First-principles data

1. Y6RuS4 (space group Cmcm): r²SCAN number of electrons in occupied 4d states per Y atom 2.1, occupied Y 4d band centre relative to E_F -2.97 eV, number of electrons in occupied 4d states per Ru atom 7.5, occupied Ru 4d band centre relative to E_F -1.79 eV, number of electrons in occupied 3p states per S atom 4.7, occupied S 3p band centre relative to E_F -5.27 eV
2. FeIn(AsO4)2 (space group I-4m2, tetragonal): r²SCAN+U number of electrons in occupied 3d states per Fe atom 5.6, VBM-referenced center of mass of the occupied Fe 3d partial DOS -5.77 eV, number of electrons in occupied 5s states per In atom 0.5, VBM-referenced center of mass of the occupied In 5s partial DOS -5.46 eV, number of electrons in occupied 5p states per In atom 0.7, VBM-referenced center of mass of the occupied In 5p partial DOS -3.80 eV
3. CsMnICl2 (space group R-3m): r²SCAN+U+rVV10 number of electrons in occupied 5p states per Cs atom 6.0, VBM-referenced center of mass of the occupied Cs 5p partial DOS -7.68 eV, number of electrons in occupied 3d states per Mn atom 5.2, VBM-referenced center of mass of the occupied Mn 3d partial DOS -3.61 eV, number of electrons in occupied 5p states per I atom 5.6, VBM-referenced center of mass of the occupied I 5p partial DOS -1.60 eV
4. KTl3Pu2Se6 (space group C2/m, monoclinic): r²SCAN+rVV10 number of electrons in occupied 5f states per Pu atom 5.1, VBM-referenced center of mass of the occupied Pu 5f partial DOS -1.48 eV, number of electrons in occupied 4p states per Se atom 4.5, VBM-referenced center of mass of the occupied Se 4p partial DOS -2.11 eV
5. Nb4AlSb2 (space group I4/mcm, tetragonal): r²SCAN number of electrons in occupied 5p states per Sb atom 3.4, occupied Sb 5p band centre relative to E_F -3.41 eV
6. BaC2S2O6F6 (space group C2/c, monoclinic): r²SCAN+rVV10 number of electrons in occupied 2p states per O atom 4.9, VBM-referenced center of mass of the occupied O 2p partial DOS -2.46 eV, number of electrons in occupied 2p states per F atom 5.3, VBM-referenced center of mass of the occupied F 2p partial DOS -4.88 eV
7. Mn3Pt4Zn (space group Pmmm): r²SCAN number of electrons in occupied 3d states per Mn atom 5.5, occupied Mn 3d band centre relative to E_F -3.53 eV, number of electrons in occupied 5d states per Pt atom 9.2, occupied Pt 5d band centre relative to E_F -3.74 eV, number of electrons in occupied 3d states per Zn atom 10, occupied Zn 3d band centre relative to E_F -7.54 eV
8. Sc8CP3Te4 (space group R-3m, rhombohedral): r²SCAN number of electrons in occupied 3d states per Sc atom 1.8, number of electrons in occupied 2p states per C atom 3.6, occupied C 2p band centre relative to E_F -2.50 eV, number of electrons in occupied 3p states per P atom 4.1, occupied P 3p band centre relative to E_F -3.42 eV, number of electrons in occupied 5s states per Te atom 1.7
9. Ca2Ag4ZnAl3 (space group P-4m2): r²SCAN number of electrons in occupied 4d states per Ag atom 9.8, occupied Ag 4d band centre relative to E_F -5.52 eV, number of electrons in occupied 3d states per Zn atom 10, occupied Zn 3d band centre relative to E_F -7.49 eV, number of electrons in occupied 3p states per Al atom 2.8, occupied Al 3p band centre relative to E_F -2.42 eV
10. TlAlP4O12 (space group C2/m, monoclinic): r²SCAN number of electrons in occupied 3p states per P atom 1.1, VBM-referenced center of mass of the occupied P 3p partial DOS -6.22 eV, number of electrons in occupied 2p states per O atom 5.0, VBM-referenced center of mass of the occupied O 2p partial DOS -3.55 eV
11. Cs2Cu2CdBr6 (space group C2/m): r²SCAN+rVV10 number of electrons in occupied 5p states per Cs atom 6.0, VBM-referenced center of mass of the occupied Cs 5p partial DOS -8.05 eV, number of electrons in occupied 3d states per Cu atom 9.8, VBM-referenced center of mass of the occupied Cu 3d partial DOS -1.07 eV, number of electrons in occupied 4d states per Cd atom 10, VBM-referenced center of mass of the occupied Cd 4d partial DOS -8.63 eV
12. Tl3Bi3ZrTe8 (space group R-3m, rhombohedral): r²SCAN+rVV10 number of electrons in occupied 4d states per Zr atom 2.7, VBM-referenced center of mass of the occupied Zr 4d partial DOS -2.32 eV, number of electrons in occupied 5s states per Te atom 1.8, VBM-referenced center of mass of the occupied Te 5s partial DOS -10.70 eV, number of electrons in occupied 5p states per Te atom 4.4, VBM-referenced center of mass of the occupied Te 5p partial DOS -2.17 eV